First-principles data

## ordered CdTe0.5S0.5 (P4/mmm, #123)
r2SCAN+D4 results
remark: doubtful: it includes the strain energy of another functional's geometry
energy of mixing from CdTe and CdS in the Fm-3m structure: 99.50 meV/atom